DFT results

## BaSrPb6 in R-3m, (0001) surface
r2SCAN results
E_surf: 0.36 J/m²

## ZrSe2 on HfSeS
r²SCAN+rVV10 with HSE06 band edges results
remark: this method failed a lab check: barrier for holes
barrier height for holes going from HfSeS to ZrSe2: -0.157 eV

## cubic HfW2 (100) on a zinc-blende BN (110) substrate
r²SCAN+rVV10 results
minimum atom–atom distance between film and substrate: 2.06 Å
dipole potential step across the interface: -1.28 eV

## TaN (10-10) [P-6m2] on a half-Heusler HoNiSb (100) substrate
r²SCAN+rVV10 results
remark: this method failed a lab check: work of separation
separation work: 1.98 J/m²

## Cd2SeTe (110) covered by Sb
r²SCAN with HSE06 band edges results
remark: this method failed a lab check: a barrier's change between two contacts on one III–V crystal; this method failed a lab check: a barrier's change between two nitrides or other such compounds on Si or Ge
n-type Schottky barrier: 0.119 eV
p-type Schottky barrier: 0.978 eV

## CuAu-type NbIr (110) on a cubic BaO (100) substrate
r²SCAN+rVV10 with HSE06 band edges results
remark: this method failed a lab check: a barrier's change between two metals on one substrate
n-type Schottky barrier: 0.0580 eV
p-type Schottky barrier: 3.17 eV

## In (101) in contact with anti-anatase-structured Mo2N (101)
r²SCAN+rVV10 results
ideal work of separation (W_sep): 2.03 J/m²
metal–substrate work of adhesion W_a (not exceeding 2σ_metal): 1.03 J/m²
θ_c: 0 degrees
interfacial separation: 1.86 Å

## orthorhombic KAuO2 (011)/chalcopyrite CuBS2 (110) interface
r²SCAN+rVV10 with HSE06 band edges results
barrier height for holes going from KAuO2 to CuBS2: -1.49 eV
barrier height for electrons going from CuBS2 to KAuO2: -1.32 eV

## Pm-3m LaMg(110) on F-43m ZnS(110)
r²SCAN+rVV10 results
remark: this method failed a lab check: work of separation
separation work: 1.86 J/m²

## P63/mmc Mg(10-10) on P63/m Ba4Ta2O9(10-10), fit 4
r²SCAN+rVV10 with HSE06 band edges results
remark: this method failed a lab check: a barrier's change between two metals on one substrate
n-type Schottky barrier: 1.77 eV
p-type Schottky barrier: 3.83 eV

## InGaP2 (001) covered by Nb
r²SCAN with HSE06 band edges results
remark: this method failed a lab check: a barrier's change between two contacts on one III–V crystal; this method failed a lab check: a barrier's change between two nitrides or other such compounds on Si or Ge
n-type Schottky barrier: 0.849 eV
p-type Schottky barrier: 0.885 eV

## P63/mmc La(0001) on Pbcn W2C(111)
r²SCAN+rVV10 results
separation work: 3.45 J/m²
minimum atom–atom distance between film and substrate: 2.54 Å
work function difference (La minus W2C): -1.06 eV